Calculated properties

formula	case	theory	remark	result
a-InGaO (In:Ga = 1:5)	Ga atom (bonded to 4 O at 1.84 to 1.88 Å) (the lower in coupling of 2 such), sample 6, generated by quenching, no defect introduced	r2SCAN	such values missed their lab check; a learned potential made the glass	quadrupole coupling C_Q of ⁷¹Ga 9.3 MHz; field-gradient asymmetry η 0.76
a-GaZnO (Ga:Zn = 5:1)	Ga atom (bonded to 4 O; 3.89 Å from the defect) at interstitial H (charge -1; as H on metal; nearest metals Ga at 1.5 Å, Zn at 2.1 Å, Ga at 2.5 Å, Ga at 2.8 Å and Ga at 2.9 Å)	LAK on r2SCAN geometries	such values missed their lab check; a learned potential made the glass; usually not the lowest form at this charge; the sign means little, as η is near 1	quadrupole coupling C_Q of ⁷¹Ga 21.1 MHz
amorphous phase of In-Ga-Zn-O with 2:3:1 cation stoichiometry	Ga atom (bonded to 4 O at 1.81 to 1.86 Å), sample 3, generated by quenching, no defect introduced	r2SCAN	such values missed their lab check; a learned potential made the glass	quadrupole coupling C_Q of ⁷¹Ga 23.1 MHz; field-gradient asymmetry η 0.36
a-GaZnO (Ga:Zn = 1:2)	Ga atom (bonded to 5 O; 3.96 Å from the defect) at an O vacancy (charge +2; the missing O was bonded to 4 Zn; nearest metals Zn at 2.2 Å, Zn at 2.6 Å, Zn at 2.8 Å, Ga at 3.1 Å and Zn at 3.3 Å)	r2SCAN	such values missed their lab check; a learned potential made the glass; includes a lasting rearrangement of the glass	quadrupole coupling C_Q of ⁷¹Ga -12.0 MHz; field-gradient asymmetry η 0.65
a-GaZnO (Ga:Zn = 1:1)	Ga atom (bonded to 4 O; 3.50 Å from the defect) at an O vacancy with one H 2.2 Å away (charge -1; as H on metal; the missing O was bonded to 1 Ga and 3 Zn; the metals nearest to the vacant site are Ga at 1.5 Å, Zn at 1.7 Å, Zn at 1.8 Å, Zn at 2.0 Å and Ga at 3.3 Å)	HSE06 on r2SCAN geometries	such values missed their lab check; a learned potential made the glass; metals trap two of the electrons	quadrupole coupling C_Q of ⁷¹Ga 13.7 MHz
a-InGaO (In:Ga = 1:2)	Ga atom (bonded to 5 O; 3.94 Å from the defect) at an O vacancy holding one H (charge +1; as H on metal; the missing O was bonded to 2 In and 1 Ga; nearest metals Ga at 1.9 Å, In at 2.7 Å, Ga at 3.0 Å, Ga at 3.2 Å and In at 3.2 Å)	HSE06 on r2SCAN geometries	such values missed their lab check; a learned potential made the glass	quadrupole coupling C_Q of ⁷¹Ga 17.5 MHz
amorphous phase of In-Ga-Zn-O with 1:4:1 cation stoichiometry	Ga atom (bonded to 4 O at 1.80 to 1.89 Å), sample 5, generated by quenching, no defect introduced	HSE06 on r2SCAN geometries	such values missed their lab check; a learned potential made the glass; the sign means little, as η is near 1	quadrupole coupling C_Q of ⁷¹Ga 20.2 MHz
a-InGaO (In:Ga = 1:1)	Ga atom (bonded to 5 O at 1.82 to 2.32 Å), sample 8, generated by quenching, no defect introduced	r2SCAN	such values missed their lab check; a learned potential made the glass	quadrupole coupling C_Q of ⁷¹Ga 20.1 MHz; field-gradient asymmetry η 0.75
amorphous InGaZnO₄ (a-InGaZnO₄)	Ga atom (bonded to 4 O; 3.51 Å from the defect) at an O vacancy (charge +2; the missing O was bonded to 4 Zn; nearest metals Zn at 2.3 Å, Zn at 2.4 Å, Zn at 2.4 Å, Zn at 3.3 Å and Zn at 3.4 Å)	LAK on r2SCAN geometries	such values missed their lab check; a learned potential made the glass	quadrupole coupling C_Q of ⁷¹Ga 10.7 MHz
amorphous Ga-Zn oxide (Ga:Zn = 1:5)	Ga atom (bonded to 4 O; 3.99 Å from the defect) at an O vacancy holding two H (charge 0; as two H on metals; the missing O was bonded to 4 Zn; nearest metals Zn at 2.0 Å, Zn at 2.1 Å, Zn at 2.4 Å, Zn at 2.8 Å and Zn at 2.9 Å)	r2SCAN	such values missed their lab check; a learned potential made the glass; includes a lasting rearrangement of the glass	quadrupole coupling C_Q of ⁷¹Ga -11.3 MHz; field-gradient asymmetry η 0.60
a-GaZnO (Ga:Zn = 2:1)	Ga atom (bonded to 4 O; 3.87 Å from the defect) at an O vacancy (charge 0; the missing O was bonded to 3 Ga; nearest metals Ga at 1.4 Å, Ga at 1.6 Å, Ga at 2.0 Å, Zn at 3.4 Å and Ga at 3.5 Å)	r2SCAN	such values missed their lab check; a learned potential made the glass	quadrupole coupling C_Q of ⁷¹Ga 19.7 MHz; field-gradient asymmetry η 0.36
a-InGaO (In:Ga = 2:1)	Ga atom (bonded to 4 O; 3.73 Å from the defect) at an O vacancy holding two H (charge +2; as one H on metal and a hydroxyl; the missing O was bonded to 2 In and 1 Ga; nearest metals Ga at 1.9 Å, In at 2.2 Å, In at 2.2 Å, In at 3.4 Å and In at 3.7 Å)	r2SCAN	such values missed their lab check; a learned potential made the glass	quadrupole coupling C_Q of ⁷¹Ga 13.2 MHz; field-gradient asymmetry η 0.53
amorphous phase of In-Ga-Zn-O with 2:1:2 cation stoichiometry	Ga atom (bonded to 4 O at 1.82 to 1.86 Å), sample 7, generated by quenching, no defect introduced	r2SCAN	such values missed their lab check; a learned potential made the glass	quadrupole coupling C_Q of ⁷¹Ga -9.8 MHz; field-gradient asymmetry η 0.58
a-InGaO (In:Ga = 3:1)	Ga atom (bonded to 4 O; 3.00 Å from the defect) at interstitial H (charge +1; as a hydroxyl; nearest metals Ga at 2.5 Å, In at 2.5 Å, Ga at 2.7 Å, In at 2.7 Å and Ga at 3.0 Å)	HSE06 on r2SCAN geometries	such values missed their lab check; a learned potential made the glass; includes a lasting rearrangement of the glass	quadrupole coupling C_Q of ⁷¹Ga 12.5 MHz
amorphous Ga₂O₃ (a-Ga₂O₃)	Ga atom (bonded to 6 O; 3.01 Å from the defect) at an O vacancy holding one H (charge -1; as H on metal; the missing O was bonded to 3 Ga; nearest metals Ga at 1.9 Å, Ga at 2.0 Å, Ga at 2.2 Å, Ga at 3.0 Å and Ga at 3.2 Å)	LAK on r2SCAN geometries	such values missed their lab check; a learned potential made the glass; metals trap two of the electrons	quadrupole coupling C_Q of ⁷¹Ga 14.2 MHz
amorphous phase of In-Ga-Zn-O with 3:2:1 cation stoichiometry	Ga atom (with a share of the trapped electrons; neighbours O at 1.88, 1.90 and 1.94 Å; H at 1.96 Å; nearest metal In at 2.74 Å; 1.61 Å from the defect) at an O vacancy holding one H (charge -1; as H on metal; the missing O was bonded to 2 In and 2 Ga; nearest metals Ga at 1.6 Å, In at 2.1 Å, Ga at 2.2 Å, In at 2.8 Å and Zn at 3.4 Å)	r2SCAN	such values missed their lab check; a learned potential made the glass; it may ionize in a larger cell; metals trap two of the electrons, and in HSE06 such forms are almost never as stable as charge +1; the sign means little, as η is near 1	quadrupole coupling C_Q of ⁷¹Ga -20.8 MHz; field-gradient asymmetry η 0.90